Computed values

r²SCAN gives hexagonal ErPdZn (P6̄2m) an ε″ (interband, 3 eV) of 10 and an ε″ (interband, 5 eV) of 5.6.
r2SCAN+rVV10 shifted to the HSE06 gap predicts that monoclinic RbAgPS₃ (C2/m) has a long-wavelength index of refraction of 2.21, an electronic dielectric constant of 4.91, an index of refraction n for 589 nm light of 2.33, a zero-frequency electronic birefringence Δn(0) of 0.053, a Δn at 589 nm of 0.092 and an Abbe number of 13.
r²SCAN predicts that tetragonal HfRh₅Ga₄ (P4/mmm) has an occupation n_5d per Hf atom of 2.8, a centroid of the occupied Hf 5d PDOS (E_F = 0) of -2.91 eV, an occupation n_4d per Rh atom of 8.4, a centroid of the occupied Rh 4d PDOS (E_F = 0) of -3.11 eV, an occupation n_4s per Ga atom of 1.0 and a centroid of the occupied Ga 4s PDOS (E_F = 0) of -8.12 eV.
r²SCAN gives tetragonal BaZnGa₆ (P4/mmm) an intraband plasma frequency of 5.24 eV, a r.m.s. Fermi speed of 9.51 ×10⁵ m/s, a ρλ of 18.1 ×10⁻¹⁶ Ω m², a minimum plasma frequency of 3.55 eV, a largest intraband plasma frequency of 5.91 eV and a product of resistivity and electron mean free path along the most favourable axis of 15.0 ×10⁻¹⁶ Ω m².
HSE06 gives monoclinic Tl₂TcCl₄F₂ (C2/m) a calculated minimum direct band gap of 2.93 eV.
r²SCAN predicts that rhombohedral Na₄Sc₃RuO₈ (R3̄m) has an average spin moment per Ru atom including induced moments of 1 Bohr magnetons.
r²SCAN predicts that cubic Pd₃Al₇ (Im3̄m) has a 400–700 nm absorption cross section per volume of a sphere in water in the small-particle limit of 12 μm²/μm³ and a 700–1350 nm absorption cross section per volume of a sphere in water in the small-particle limit of 5.7 μm²/μm³.
r²SCAN predicts that BaPt2In (R-3m) has a width of the photon-energy range with hyperbolic dispersion of 0.14 eV and an average interband ε₂ between 800 and 2500 nm of 25.
r²SCAN gives hexagonal ZrPdAl (P6̄2m) a formation energy from the elements of -0.80 eV per atom.
r²SCAN predicts that tetragonal ScFe₄Ga₄Al₄ (I4/mmm) has a formation energy from the elements of -0.31 eV per atom.
r²SCAN predicts that orthorhombic Sc₃NiSn₂ (Pnma) has a scandium 3d density of states at the Fermi energy per eV per scandium atom of 0.57, a nickel 3d density of states at the Fermi energy per eV per nickel atom of 0.27, a tin 5s density of states at the Fermi energy per eV per tin atom of 0.005 and a tin 5p density of states at the Fermi energy per eV per tin atom of 0.094.
r2SCAN+rVV10 gives triclinic C₁₀H₇N₃ (P1̄) a formation energy from the elements of 0.07 eV per atom.
r²SCAN predicts that ZrNi2Ga3 (P6/mmm) has an abs(C_Q) for Ni of 2.39 MHz, a highest nuclear quadrupole resonance frequency of nickel of 1.20 MHz, a Ga-site V_zz of -6.73 ×10²¹ V/m², a quadrupole asymmetry parameter for gallium of 0.35, an abs(C_Q) for Ga of 27.8 MHz and a highest nuclear quadrupole resonance frequency of gallium of 14.2 MHz.
r2SCAN+rVV10 predicts that VMoSe2S2 (P-6m2) has a magnetic polarization J of 0.10 T and a Fermi-level spin polarization of -9 %.
r²SCAN predicts that cubic Co₃InB (Pm3̄m) has an atomic volume of 11.5 Å^3/atom.
r2SCAN+U gives Ca2CrVO6 (P21/c) a modulus of elasticity in shear of 107 GPa, an E-modulus of 271 GPa, a Poisson's ratio ν of 0.26, a volumetric mass density of 4.36 g cm⁻³, a modulus of hydrostatic compression of 191 GPa and a universal elastic anisotropy index of 0.07.
r²SCAN predicts that double perovskite Sr₂DyNbO₆ has an occupation n_5d per Dy atom of 1.3, an occupied Dy 5d band centre relative to the VBM of -2.15 eV, an occupation n_4d per Nb atom of 2.5, an occupied Nb 4d band centre relative to the VBM of -3.09 eV, an occupation n_2p per O atom of 5.0 and an occupied O 2p band centre relative to the VBM of -1.49 eV.
r²SCAN predicts that orthorhombic RhPd₃Zn₄ (Pmmm) has a stiffness coefficient c11 of 205 GPa, a stiffness coefficient c12 of 150 GPa, a stiffness coefficient c13 of 149 GPa, a stiffness coefficient c22 of 270 GPa, a stiffness coefficient c23 of 95.9 GPa and a stiffness coefficient c33 of 266 GPa.
HSE06 predicts that orthorhombic KNa₂Sn₂Cl₇ (Imm2) has a calculated E_g of 2.50 eV.
r2SCAN+U predicts that AgCuNiF6 (P-1) has an abs(C_Q) for Ni of 3.83 MHz and a highest nuclear quadrupole resonance frequency of nickel of 2.03 MHz.
r²SCAN predicts that monoclinic Rb₂K₂RuO₄ (C2/m) has a ⟨q_Bader⟩(Rb) of 0.82 e, a ⟨q_Bader⟩(K) of 0.82 e, a ⟨q_Bader⟩(Ru) of 1.42 e and a ⟨q_Bader⟩(O) of -1.18 e.
r²SCAN predicts that tetragonal SrNiAlSi₂ (I4̄m2) has a reflectance at 450 nm of 43 %, a reflectance at 550 nm of 48 %, a reflectance at 633 nm of 44 % and a reflectance at 650 nm of 44 %.
r2SCAN + SOC gives triclinic C₃₄H₃₀N₄S₂ (P1̄) a VB spin splitting of 0.00 meV, a valence-band spin-splitting coefficient α of 0.00 eV Å, a CB spin splitting of 0.00 meV and a SOC-induced spin-splitting parameter α (conduction band) of 0.00 eV Å.
r²SCAN gives trigonal Ca₃Pt₂Zn₂As₄ (P3̄m1) an occupation n_5d per Pt atom of 9.2, a centroid of the occupied Pt 5d PDOS (E_F = 0) of -3.24 eV, an occupation n_3d per Zn atom of 10, a centroid of the occupied Zn 3d PDOS (E_F = 0) of -7.17 eV, an occupation n_4s per As atom of 1.7 and a centroid of the occupied As 4s PDOS (E_F = 0) of -11.11 eV.